Crystal  Theory  Remark  Result
a single W adatom on Pt(111) with a quarter monolayer of C  r2SCAN+rVV10  the program warned about an electronic state; the added element's arrangement is assumed  distance to the nearest C atom (at its lowest site) 1.95 Å; height above the clean surface's outermost atom (at its lowest site) 0.87 Å; Bader charge (at its lowest site) 1.42 e; magnitude of its Hirshfeld spin moment (at its lowest site) 0.00 μB
Pt_1 on clean TaC(100)  r2SCAN+rVV10  -  distance to the nearest C atom (at its lowest site) 1.98 Å; height above the clean surface's outermost atom (at its lowest site) 1.78 Å; Bader charge (at its lowest site) -0.58 e; magnitude of its Hirshfeld spin moment (at its lowest site) 0.00 μB
W single adatom on graphene, 1.5% biaxial stretch  r2SCAN+rVV10  functionals disagree on its spin  distance to the nearest C atom (at the easiest hop's saddle) 2.31 Å; height above the clean surface's outermost atom (at the easiest hop's saddle) 2.37 Å; Bader charge (at the easiest hop's saddle) 0.37 e; magnitude of its Hirshfeld spin moment (at the easiest hop's saddle) 5.06 μB